Simulation summary

| compound | space group | system | method | remark | highest-frequency Γ mode without LO–TO splitting [cm^-1] |
|---|---|---|---|---|---|
| Na$_4$O$_5$U | No. 87 | +0.75% uniaxial strain parallel to [001] | DFT-r2SCAN | without LO-TO splitting | 677 |
| AlCo$_3$NiTa | No. 160 | - | EAM (force field) | without LO-TO splitting | 411 |
| AgAlCd$_2$Te$_4$ | No. 121 | - | DFT-PBEsol | without LO-TO splitting | 297 |
| Mn2Fe3Co2Pt | C2/m | - | PET-OMat-S (machine-learned potential) | without LO-TO splitting | 305 |
| Li2SnBr6 | P-31m | - | rev-vdW-DF2 | without LO-TO splitting | 281 |
| AlGaIn5P7 | #160 | - | PET-OMat-S (machine-learned potential) | without LO-TO splitting | 427 |
| CdCs$_4$MgSn$_2$ | No. 12 | - | DFT-PBEsol | without LO-TO splitting | 286 |
| BiNiPt$_6$ | No. 123 | - | DFT-PBEsol | without LO-TO splitting | 196 |
| CuHfInPt | No. 216 | - | SevenNet-0 (machine-learned potential) | without LO-TO splitting | 138 |
| FeMn$_2$Ni$_3$ | No. 123 | - | DFT-PBEsol | without LO-TO splitting | 291 |
| Ba$_4$Pd | No. 221 | - | DFT-HSE06 | without LO-TO splitting | 86 |
| BGaIn$_3$Sb$_5$ | No. 160 | - | PET-OMat-S (machine-learned potential) | without LO-TO splitting | 511 |